Computed values

r2SCAN+rVV10 predicts that InZn2AgTe4 (space group I-4) has a ρ of 5.86 g/cm^3, a formation energy ΔE_cp relative to the most competing phases of 7 meV/atom and an atomization energy per atom of 2.82 eV/atom. r2SCAN+rVV10 gives Nb2Te3 (space group P2_1/m) a ⟨γ⟩_Wulff of 0.47 J m-2, a fraction of the Wulff shape covered by the predominant {hkl} family of 54 %, a flatness of the minimum-surface-energy crystal shape of 2.37, a crystal elongation from the Wulff construction of 1.05, a Wulff crystal sphericity of 0.76 and a formation energy of a 5 nm nanoparticle of -0.427 eV/atom. r2SCAN+rVV10 predicts that GaAg2Se3 (space group Cc) has a shear elastic modulus of 9 GPa and an elastic modulus (E) of 26 GPa. the study of a defect (r2SCAN+rVV10, against HSE06's band edges, with one trapped carrier's self-interaction removed) gives copper in an interstitial position in PdSiSe3 (space group C2/m) a defect formation energy E_f (E_F at midgap, most favorable chemical potentials) of 0.72 eV and an interstitial E_f at E_F = E_g/2 (elemental chemical potential) of 0.45 eV. PET-MAD, on structures that it relaxed and DFT didn't gives the (021) surface of Cu3InBi2 (space group Cmcm) (remark: on (021), nearest to Cu) a H2 dissociation barrier starting from the gas-phase molecule, with energies and relaxed structures from a machine-learned interatomic potential of 0.70 eV, an energy of the H2 dissociation transition state, optimised and evaluated with a machine-learned interatomic potential of 0.70 eV and a MLIP energy of adjacent coadsorbed H2 fragments (MLIP-relaxed structures) of 0.25 eV. HSE06 hybrid DFT predicts that ScInO3 (space group R-3) has a V/N of 12.2 Å3/atom. r2SCAN+D4 gives Ga2SeS (space group Pnma) a ρ of 4.47 g/cm^3 and a formation energy ΔE_cp relative to the most competing phases of 6 meV/atom. As measured, Y2SiO5 (C2/c) has a density of 4.44 g/cm³ (single crystal, X-ray density, X-ray diffraction). r2SCAN meta-GGA predicts that X2-Y2SiO5 (space group C2/c) has a ρ of 4.43 g/cm^3, a formation energy ΔE_cp relative to the most competing phases of -36 meV/atom and an atomization energy per atom of 7.04 eV/atom.